DFT results

We ran MACE-MPA-0 (machine-learned potential) on silicon carbide (Ama2) and found that its enthalpy of formation is 0.61 eV atom⁻¹. When SiC (phase not stated) is measured, the formation enthalpy is -65.3 kJ/mol (298 K, marked uncertain).
When Sc2AlP (Cmcm) is calculated with r²SCAN, the enthalpy of formation is -1.04 eV atom⁻¹.
When Ca6Te2Se3 (C2/m) is calculated with r²SCAN, the enthalpy of formation is -1.90 eV atom⁻¹.
We ran r2SCAN+rVV10 on Hf2Ti2CN3 (P-3m1) and found that its enthalpy of formation is -1.65 eV atom⁻¹.